Simulation summary

Formula  Case  Method  Remark  Result
Si(100)-(2×1), with one NH2 and one H on each dimer, and every NH2 on the same side of the row  O atom (in CH2O2; bonded to H and C) of reacted HCOOH (inserted into a surface Si-Si bond), coverage 0.85 per nm²  r2SCAN+rVV10  other products may be lower  bond length O-H 0.97 Å; bond length O-C 1.43 Å; height above the adsorbate-free surface's top heavy atom 0.3 Å
amorphous Al2O3 with 7.2 F per nm²  O atom (bonded to H and O; donating an H bond to F) of intact adsorbed H2O2, coverage 0.90 per nm²  r2SCAN+rVV10  one small patch, and a learned potential made the glass; the surface is metastable, as it has a lower form; a bond of the surface opens  bond length O-H 0.99 Å; bond length O-O 1.44 Å; hydrogen-bond length from H to its acceptor (donated to F) 1.70 Å; height above the adsorbate-free surface's top heavy atom 0.8 Å
clean monoclinic HfO2(001) surface  O atom (bonded to H and C, and to Hf of the surface; donating an H bond to O) of intact adsorbed iPrOH, coverage 0.95 per nm²  r2SCAN+rVV10  the surface is metastable, as it has a lower form; at best metastable, as a reacted form is lower; a bond of the surface opens  bond length O-H 1.03 Å; bond length O-C 1.48 Å; bond length O-Hf (to the surface) 2.17 Å; hydrogen-bond length from H to its acceptor (donated to O) 1.58 Å; height above the adsorbate-free surface's top heavy atom 0.6 Å
zinc-blende GaP  complex formed by oxygen at the phosphorus position and a hydrogen interstitial defect (O(P)–H(i)), charge +2, Cs symmetry  DFT (r2SCAN)  -  bond length O-H (at the defect, 64-site cell, one k-point) 0.973 Å; net spin moment 0 μB